Calculated properties

boron-doped wurtzite AlN (12.5% of cation sites), unstressed, disorder represented by a single Al₄₂B₆N₄₈ quasirandom cell
functional: r2SCAN+rVV10
v_L along c at constant D: 11.31 km/s

the gas-phase dissociative electron attachment e⁻ + W(CO)2(PH3) → W(CO)(PH3)⁻ + CO
functional: r2SCAN-D4//ωB97X-D3(BJ)
remark: not checked against measurements
thermochemical threshold at 0 K: 1.79 eV

an extra Li atom in borosilicate glass with four B to 15 Si, charge +1, Fermi level at mid-gap, mean over cells' lowest sites
functional: DD-PBE0 on r2SCAN geometries
remark: not checked against measurements; the glass is a bond-switching model
solution energy with a gas-phase Li atom as reference: -3.90 eV

sphalerite-structure AlN:(Li,V) with 16.7 at.% Li and 16.7 at.% V relative to all cations, unstressed, disorder represented by a single Al₃₂Li₈V₈N₄₈ quasirandom cell
functional: r2SCAN+rVV10
remark: an electronic state is unsure
CN_eff(Al): 3.8
mean bond length of aluminum atoms: 1.881 Å
CN_eff(V): 3.8
mean bond length of vanadium atoms: 1.809 Å
CN_eff(Li): 3.7
mean bond length of lithium atoms: 2.014 Å

clean (110) facet of W, reaction Hf(NEtMe)4 → Hf(NEtMe)3* + NEtMe* (Hf(NEtMe)4 = tetrakis(ethylmethylamido)hafnium) at a full inhibitor layer of butylphosphonic acid (bound by BuPO3H2 → PC4H10O3* + ½ H2; 5.4 per nm²), surface cell area 1.48 nm², p = 10 Pa
functional: transition-state theory on rev-vdW-DF2//r2SCAN+rVV10
remark: not checked against measurements; a surface atom is drawn up, over an unknown barrier; from a constrained structure, not a true saddle; its electronic state is in doubt; the inhibitors move aside, over an unknown barrier; the top may be a constrained point on the way into the layer; with estimated vibrations
base-10 logarithm of the unimolecular rate constant from the adsorbed state in s⁻¹ at 250 °C: -80.3

clean Cu(100) single-crystal surface, ordered monolayer of the phosphonic acid C18H39O3P (R-PO(OH)2 → RPO3H* + ½ H2, R = octadecyl), 3.94 molecules per square nanometre, with 1 in the computational cell
functional: optB88-vdW on rev-vdW-DF2 geometries
remark: not checked against measurements
ΔE_rxn per molecule (vs uncoated surface + gas, negative if favourable): -3.83 eV

interstitial H at the Si-terminated CoSi₂(111)/Ru(0001) coincidence interface, 1 solute per 0.86 nm², 7:13 surface unit cell match, twist angle 5.2°, Ru strain 2% and 2%
functional: RPBE
remark: the same calculation in r2SCAN missed its lab check; an idealized interface, with no sites tried inside the Ru; the conductor would break within itself first
solute-induced change in the work of separation per solute atom in the Rice-Wang model, solute on the Ru side after fracture (negative = embrittling): -0.64 eV

monolayer α-In₂Se₃, uniform polarization reversal at fixed lattice
functional: DFT-r2SCAN
remark: not checked against measurements
switching barrier: 56.67 meV per 5-atom cell

the reaction TiCl4(g) + 3 SiH2Cl2(g) → TiSi(s) + 2 SiCl2(g) + 6 HCl(g)
functional: ωB97M-V with measured sublimation enthalpies and rev-vdW-DF2's formation energy of the solid
remark: this method missed its lab check
ΔH_298K for the reaction: 6.46 eV

bare NiSi(010), in the setting Pnma, whose b is the shortest axis, C atom (bonded to 3 H and C; 3.6 Å above the adsorbate-free surface's top heavy atom) of intact adsorbed AlEt3, coverage 0.89 per nm²
functional: r2SCAN ΔSCF on r2SCAN+rVV10 geometries
remark: not checked against measurements; the thin slab distorts; the surface is metastable, as it has a lower form; at best metastable, as a reacted form is lower
core-level C 1s binding-energy shift (relative to C bonded to 3 H and C in gaseous AlEt3, after adding the adsorbate-free surface's work function): -1.46 eV
initial-state part of the C 1s shift (relative to C bonded to 3 H and C in gaseous AlEt3, after adding the adsorbate-free surface's work function): 0.20 eV
final-state (screening) part of the C 1s shift (relative to C bonded to 3 H and C in gaseous AlEt3, after adding the adsorbate-free surface's work function): -1.66 eV

HfAl₂O₅ with an amorphous structure, reaction Al-O + HF → Al-F + H-O of one molecule with one Al-O bond, for one 1.74 Å Al–O linkage taken as typical, its attacked Al starting with 4 bonds to O and its outgoing O with 3 to Al at 111° and 133° to the linkage, once the molecule has reacted
functional: r2SCAN+rVV10
remark: a learned potential made the glass; other bonds change too; the molecule splits at another bond first; the attacked bond doesn't fully break
distance between the attacked Al and the leaving O: 1.78 Å
d(Al–F) between the attacked atom and the F from the molecule: 1.78 Å
F(molecule)–H(transferred) distance: 3.35 Å
leaving O–transferred H separation: 1.00 Å

SiCl₂* on Mo(111)
functional: r2SCAN+rVV10//rev-vdW-DF2
remark: the same calculation in rev-vdW-DF2 missed its lab check on binding energies; some starts fell apart, so it may be short-lived
harmonic free energy of adsorption at 10 Pa and 200 °C: -2.56 eV
harmonic free energy of adsorption at 10 Pa and 300 °C: -2.31 eV
harmonic free energy of adsorption at 10 Pa and 400 °C: -2.05 eV